| Crystal | Space group | System | Functional | Result | experimental value |
|---|---|---|---|---|---|
| bismuth tungsten oxide | #41 | spin polarisation off | r2SCAN meta-GGA | mass density 9.23 g/cc; E_coh per atom 5.13 eV per atom | Bi2WO6 (Pca21): density = 9.5 g/cm³ |
| LiCr4O2N3 | #166 | - | r2SCAN meta-GGA | mass density 5.43 g/cc; decomposition energy ΔE_d (compound minus competing phases) 9 meV/atom; E_coh per atom 5.04 eV per atom | - |
| Y2HgSe4 | #227 | - | r2SCAN+rVV10 | mass density 5.75 g/cc; E_coh per atom 4.51 eV per atom | - |
| MnPdCl6 | #162 | - | r2SCAN+U+rVV10 | mass density 3.16 g/cc; decomposition energy ΔE_d (compound minus competing phases) 53 meV/atom | - |
| CsInBr2 | #74 | - | r2SCAN meta-GGA | mass density 4.43 g/cc; decomposition energy ΔE_d (compound minus competing phases) 36 meV/atom; E_coh per atom 2.81 eV per atom | - |
| LiBa2AuSb2 | #187 | - | r2SCAN+rVV10 | mass density 6.45 g/cc; decomposition energy ΔE_d (compound minus competing phases) 5 meV/atom; E_coh per atom 3.68 eV per atom | - |
| RaTiO3 | #36 | - | r2SCAN meta-GGA | mass density 5.49 g/cc; decomposition energy ΔE_d (compound minus competing phases) 44 meV/atom; E_coh per atom 6.19 eV per atom | - |
| Cs3CoO3(O2) | #71 | - | r2SCAN+U | mass density 4.18 g/cc; decomposition energy ΔE_d (compound minus competing phases) 218 meV/atom | - |
| CsCl-type TiRh | - | - | r2SCAN meta-GGA | mass density 8.48 g/cc; E_coh per atom 5.83 eV per atom; electronic density of states at the Fermi level N(E_F) 1.375 per eV per atom | TiRh (phase not stated): density = 8.31 g/cm³ |
| CdV2O4 | Fddd | - | r2SCAN meta-GGA | mass density 5.63 g/cc; E_coh per atom 5.36 eV per atom | CdV2O4 (Fd-3m): density = 5500 kg/m³ |
| AgCr2O7 | #63 | - | r2SCAN+U | mass density 3.12 g/cc; decomposition energy ΔE_d (compound minus competing phases) 54 meV/atom | - |
| trigonal Se | P3121 | - | DFT (PBE) | mass density 4.38 g/cc; decomposition energy ΔE_d (compound minus competing phases) 7 meV/atom; E_coh per atom 2.62 eV per atom | density = 4.82 g/cm³ (grey, 293 K), cohesive energy = 223.4 kJ/mol (enthalpy of atomisation at 298 K) |